## CdSiN2 (space group R3m), fixed HgSiN2 cell
r2SCAN results
average distance from each atom to its closest neighbor: 1.840 angstrom
mean bond length between the Cd site and its 4 nearest neighbours: 2.231 angstrom